{"formula": "ordered CdTe0.25Se0.75", "sg": "P-43m, no. 215", "xc": "GGA-PBEsol", "aggregate shear-wave velocity VS [km s⁻¹]": 1.606, "Debye temperature ΘD from the average sound velocity [K]": 174.0}
{"formula": "ordered Cd0.5Zn0.5Te0.25Se0.75", "sg": "Fmm2, no. 42", "xc": "MACE-MPA-0+D3(BJ) (machine-learned potential)", "aggregate shear-wave velocity VS [km s⁻¹]": 1.746, "Debye temperature ΘD from the average sound velocity [K]": 194.7}
{"formula": "Rb2BiSbAl2O7", "sg": "P3m1, no. 156", "xc": "SevenNet-0 (machine-learned potential)", "aggregate shear-wave velocity VS [km s⁻¹]": 1.909, "Debye temperature ΘD from the average sound velocity [K]": 237.5}
{"formula": "SiC3O8", "sg": "C2", "xc": "MACE-MPA-0 (machine-learned potential)", "aggregate shear-wave velocity VS [km s⁻¹]": 5.318, "Debye temperature ΘD from the average sound velocity [K]": 828.9}
{"formula": "Mg2CdAg3", "sg": "P-3m1, no. 164", "xc": "PET-MAD-S 1.6 (machine-learned potential)", "aggregate shear-wave velocity VS [km s⁻¹]": 1.889, "Debye temperature ΘD from the average sound velocity [K]": 239.8}
{"formula": "ZrIn3N4", "sg": "Pm-3m", "xc": "GGA-PBE", "aggregate shear-wave velocity VS [km s⁻¹]": 2.889, "Debye temperature ΘD from the average sound velocity [K]": 408.1}
{"formula": "Cs2SiAsP", "sg": "Ima2, no. 46", "xc": "MACE-MPA-0 (machine-learned potential)", "aggregate shear-wave velocity VS [km s⁻¹]": 1.266, "Debye temperature ΘD from the average sound velocity [K]": 130.8}
{"formula": "CdAlGaTe4", "sg": "I-4, no. 82", "xc": "GGA-PBEsol", "aggregate shear-wave velocity VS [km s⁻¹]": 1.789, "Debye temperature ΘD from the average sound velocity [K]": 187.4}
{"formula": "AlIn5N6", "sg": "P31m, no. 157", "xc": "GGA-PBE", "aggregate shear-wave velocity VS [km s⁻¹]": 3.121, "Debye temperature ΘD from the average sound velocity [K]": 420.8}
{"formula": "Ba4HF3Cl4", "sg": "I-42m, no. 121", "xc": "PET-MAD-S 1.6 (machine-learned potential)", "aggregate shear-wave velocity VS [km s⁻¹]": 2.048, "Debye temperature ΘD from the average sound velocity [K]": 238.2}
{"formula": "ordered Mg0.25Zn0.75Sn0.5Ge0.5N2", "sg": "P1, no. 1", "xc": "PET-OMat-S (machine-learned potential)", "aggregate shear-wave velocity VS [km s⁻¹]": 3.598, "Debye temperature ΘD from the average sound velocity [K]": 507.9}
{"formula": "Ba2Sr4PbSnO2", "sg": "P-4m2, no. 115", "xc": "SevenNet-0+D3(BJ) (machine-learned potential)", "aggregate shear-wave velocity VS [km s⁻¹]": 1.923, "Debye temperature ΘD from the average sound velocity [K]": 207.7}
{"formula": "Mg2Zn4S3Te3", "sg": "Cm, no. 8", "xc": "PET-OMAD-S (machine-learned potential)", "aggregate shear-wave velocity VS [km s⁻¹]": 2.153, "Debye temperature ΘD from the average sound velocity [K]": 246.5}
{"formula": "MgZn3CdO5", "sg": "Cm", "xc": "SevenNet-0 (machine-learned potential)", "aggregate shear-wave velocity VS [km s⁻¹]": 2.582, "Debye temperature ΘD from the average sound velocity [K]": 366.5}
{"formula": "LuSc3Os8", "sg": "P3m1, no. 156", "xc": "PET-OMat-S (machine-learned potential)", "aggregate shear-wave velocity VS [km s⁻¹]": 2.034, "Debye temperature ΘD from the average sound velocity [K]": 265.6}
{"formula": "ordered Al0.5In0.5B3N4", "sg": "Cm, no. 8", "xc": "PET-OMat-S (machine-learned potential)", "aggregate shear-wave velocity VS [km s⁻¹]": 5.366, "Debye temperature ΘD from the average sound velocity [K]": 875.9}